Simulation summary

crystal & space group & theory & volume [Å³/atom] \\
\hline
B20 CoSi & P213 & revPBE & 11.1 \\